DFT results

At the r²SCAN+rVV10 level, NiGe(001) [Pnma]/V3Sn(100) [Pm-3n] shows a work per unit area to separate the interface into two free surfaces of 3.18 J/m2, a minimum atom–atom distance between film and substrate of 2.44 Å and a contact potential difference of 0.83 eV.
According to r²SCAN+rVV10, BAs(110) [F-43m]/CdS(110) [F-43m] has a work per unit area to separate the interface into two free surfaces of 0.85 J/m2, a minimum atom–atom distance between film and substrate of 1.92 Å and an interfacial dipole of 0.50 eV.
At the r²SCAN+rVV10 level, V2AlC(0001) [P63/mmc]/BAs(110) [F-43m] (remark: this method failed a lab check: work of separation) shows a work per unit area to separate the interface into two free surfaces of 3.59 J/m2.
According to r²SCAN+rVV10, NaAlF4(010) [Cmcm]/CaSb2O6(10-12) [P-31m] has a work per unit area to separate the interface into two free surfaces of 0.78 J/m2, a minimum atom–atom distance between film and substrate of 2.24 Å and an interfacial dipole of -0.76 eV.